DFT results

When free holes in ZnBeTe₂ (Pmn2₁) is calculated with HSE06+SOC, the thermopower S with 1e+18 carriers/cm³ at room temperature is 375 uV/K, the thermopower S with 1e+19 carriers/cm³ at room temperature is 191 uV/K, the thermopower S with 1e+20 carriers/cm³ at room temperature is 74 uV/K and the thermopower S with 1e+21 carriers/cm³ at room temperature is 27 uV/K.
We ran r2SCAN+SOC on electrons in the conduction band of ScCoC₂ (P4/nmm) (remark: The undoped crystal's own electrons and holes change the coefficient by 10 μV/K or more up to 10²¹ per cm³ at 300 K, up to 10²¹ at 600 K and up to 10²¹ at 900 K, and the second set's often at heavier doping and lower temperature too. Those values hang on the overlap, and on giving electrons and holes the same relaxation time. r2SCAN can close a real gap) and found that its thermopower S with 1e+18 carriers/cm³ at room temperature is -9 uV/K, its thermopower S with 1e+19 carriers/cm³ at room temperature is -9 uV/K, its thermopower S with 1e+20 carriers/cm³ at room temperature is -9 uV/K and its thermopower S with 1e+21 carriers/cm³ at room temperature is -8 uV/K.
When electrons in YTa3N6 (P21/m) is calculated with HSE06+SOC, the thermopower S with 1e+18 carriers/cm³ at room temperature is -468 uV/K, the thermopower S with 1e+19 carriers/cm³ at room temperature is -272 uV/K, the thermopower S with 1e+20 carriers/cm³ at room temperature is -99 uV/K and the thermopower S with 1e+21 carriers/cm³ at room temperature is -17 uV/K.
We ran r2SCAN+SOC on electrons in the conduction band of YAlWO₆ (P3̄1c) and found that its thermopower S with 1e+18 carriers/cm³ at room temperature is -530 uV/K, its thermopower S with 1e+19 carriers/cm³ at room temperature is -334 uV/K, its thermopower S with 1e+20 carriers/cm³ at room temperature is -156 uV/K and its thermopower S with 1e+21 carriers/cm³ at room temperature is -70 uV/K.
We ran r2SCAN+SOC on free holes in AgPN₂ (I4̄2d) and found that its thermopower S with 1e+18 carriers/cm³ at room temperature is 616 uV/K, its thermopower S with 1e+19 carriers/cm³ at room temperature is 419 uV/K, its thermopower S with 1e+20 carriers/cm³ at room temperature is 231 uV/K and its thermopower S with 1e+21 carriers/cm³ at room temperature is 114 uV/K.
We ran r2SCAN+SOC on holes in MgZnSeS (R3m) and found that its thermopower S with 1e+18 carriers/cm³ at room temperature is 478 uV/K, its thermopower S with 1e+19 carriers/cm³ at room temperature is 285 uV/K, its thermopower S with 1e+20 carriers/cm³ at room temperature is 126 uV/K and its thermopower S with 1e+21 carriers/cm³ at room temperature is 49 uV/K.
When electrons in Na2Mg(SO3)2·2H2O (P-1) is calculated with r2SCAN+SOC, the thermopower S with 1e+18 carriers/cm³ at room temperature is -542 uV/K, the thermopower S with 1e+19 carriers/cm³ at room temperature is -346 uV/K, the thermopower S with 1e+20 carriers/cm³ at room temperature is -168 uV/K and the thermopower S with 1e+21 carriers/cm³ at room temperature is -62 uV/K.
We ran r2SCAN+SOC on free holes in Tl₂Au₂P₂Se₆ (C2/m) (remark: The undoped crystal's own electrons and holes change the coefficient by 10 μV/K or more up to 10¹⁸ per cm³ at 900 K, and the second set's often at heavier doping and lower temperature too. Those values hang on the gap, and on giving electrons and holes the same relaxation time. r2SCAN usually makes a gap too narrow. HSE06 gives these bands a gap of 1.55 eV) and found that its thermopower S with 1e+18 carriers/cm³ at room temperature is 545 uV/K, its thermopower S with 1e+19 carriers/cm³ at room temperature is 351 uV/K, its thermopower S with 1e+20 carriers/cm³ at room temperature is 180 uV/K and its thermopower S with 1e+21 carriers/cm³ at room temperature is 45 uV/K.
When electrons in the conduction band of titanite-type CaGe₂O₅ (C2/c) is calculated with r2SCAN+SOC, the thermopower S with 1e+18 carriers/cm³ at room temperature is -361 uV/K, the thermopower S with 1e+19 carriers/cm³ at room temperature is -175 uV/K and the thermopower S with 1e+20 carriers/cm³ at room temperature is -51 uV/K.
When electrons in the conduction band of GaAlS₃ (Cc) is calculated with HSE06+SOC, the thermopower S with 1e+18 carriers/cm³ at room temperature is -360 uV/K, the thermopower S with 1e+19 carriers/cm³ at room temperature is -176 uV/K, the thermopower S with 1e+20 carriers/cm³ at room temperature is -86 uV/K and the thermopower S with 1e+21 carriers/cm³ at room temperature is -73 uV/K.
We ran HSE06+SOC on electrons in the conduction band of K₂ReH₉ (P6̄2m) and found that its thermopower S with 1e+18 carriers/cm³ at room temperature is -767 uV/K, its thermopower S with 1e+19 carriers/cm³ at room temperature is -569 uV/K, its thermopower S with 1e+20 carriers/cm³ at room temperature is -370 uV/K and its thermopower S with 1e+21 carriers/cm³ at room temperature is -168 uV/K.
We ran HSE06+SOC on electrons in the conduction band of SrAl₂SiO₃N₂ (P2₁2₁2₁) and found that its thermopower S with 1e+18 carriers/cm³ at room temperature is -373 uV/K, its thermopower S with 1e+19 carriers/cm³ at room temperature is -185 uV/K and its thermopower S with 1e+20 carriers/cm³ at room temperature is -54 uV/K.
When free holes in La₃YZr₄O₁₄ (R3̄m) is calculated with r2SCAN+SOC, the thermopower S with 1e+18 carriers/cm³ at room temperature is 710 uV/K, the thermopower S with 1e+19 carriers/cm³ at room temperature is 512 uV/K, the thermopower S with 1e+20 carriers/cm³ at room temperature is 322 uV/K and the thermopower S with 1e+21 carriers/cm³ at room temperature is 148 uV/K.
We ran r2SCAN+SOC on free holes in Rb₂Se₃ (Cmc2₁) (remark: The undoped crystal's own electrons and holes change the coefficient by 10 μV/K or more up to 10¹⁹ per cm³ at 900 K, and the second set's often at heavier doping and lower temperature too. Those values, of which some even have their sign reversed, hang on the gap, and on giving electrons and holes the same relaxation time. r2SCAN usually makes a gap too narrow. HSE06 gives these bands a gap of 1.55 eV) and found that its thermopower S with 1e+18 carriers/cm³ at room temperature is 652 uV/K, its thermopower S with 1e+19 carriers/cm³ at room temperature is 454 uV/K, its thermopower S with 1e+20 carriers/cm³ at room temperature is 258 uV/K and its thermopower S with 1e+21 carriers/cm³ at room temperature is 80 uV/K.
We ran r2SCAN+SOC on free holes in C₂H₃KS₃ (P2₁/c) (remark: The holes are so heavy that they may hop rather than move in bands, which the calculation assumes) and found that its thermopower S with 1e+18 carriers/cm³ at room temperature is 746 uV/K, its thermopower S with 1e+19 carriers/cm³ at room temperature is 548 uV/K, its thermopower S with 1e+20 carriers/cm³ at room temperature is 349 uV/K and its thermopower S with 1e+21 carriers/cm³ at room temperature is 146 uV/K.
When electrons in the conduction band of BaAgAuSe₂ (Cmme) is calculated with HSE06+SOC, the thermopower S with 1e+18 carriers/cm³ at room temperature is -491 uV/K, the thermopower S with 1e+19 carriers/cm³ at room temperature is -296 uV/K, the thermopower S with 1e+20 carriers/cm³ at room temperature is -122 uV/K and the thermopower S with 1e+21 carriers/cm³ at room temperature is -46 uV/K.